Simulation summary

Formula, Symmetry, Case, Theory, Remark, Result
4H-SiC, P63mc, "F on C's site next to vanadium (V, which isn't a vacancy) on Si's site, 4H polytype, charge +2, spin 1, on the hexagonal site of C and the quasi-cubic site of Si, about C1 symmetry, nucleus: V with 3 C at 1.99 to 2.03 Å and 1 F at 2.06 Å, part of the defect and with the most spin", HSE06, not checked against measurements, CQ(⁵¹V) -5.97 MHz; asymmetry of the EFG tensor 0.24
c-indium oxide, -, "vanadium substituting for indium, charge +1, spin 1/2, on the In site with 6 O at a mean 2.19 Å, about C2 symmetry, nucleus: V with 6 O at 1.88 to 2.19 Å, part of the defect and with the most spin", DD-PBE0 on HSE06 geometries, not checked against measurements, CQ(⁵¹V) -5.20 MHz
HfSiO4 (hafnium silicate), I4_1/amd, "vanadium substituting for hafnium, charge -2, spin 3/2, about C2v symmetry, nucleus: V with 6 O at 2.12 to 2.22 Å, part of the defect and with the most spin", DD-PBE0 on HSE06 geometries, not checked against measurements, CQ(⁵¹V) 2.67 MHz
beta-gallium oxide, C2/m, "vanadium substituting for gallium, charge 0, spin 1, on the Ga site with 6 O at a mean 2.00 Å, about Cs symmetry, nucleus: V with 6 O at 1.95 to 2.09 Å, part of the defect and with the most spin", HSE06, not checked against measurements, CQ(⁵¹V) 8.00 MHz; asymmetry of the EFG tensor 0.66
Si (silicon), -, "complex of a vanadium interstitial defect and a substitutional gold impurity, charge +2, spin 1, about C2v symmetry, nucleus: V with 9 Si at 2.45 to 2.77 Å and 1 Au at 2.75 Å, part of the defect and with the most spin", r²SCAN on HSE06 geometries, not checked against measurements, CQ(⁵¹V) 3.32 MHz
baddeleyite (zirconia), -, "vanadium substituting for zirconium, charge -2, spin 3/2, about C1 symmetry, nucleus: V with 6 O at 2.05 to 2.30 Å, part of the defect and with the most spin", PBEsol on HSE06 geometries, not checked against measurements, CQ(⁵¹V) 0.96 MHz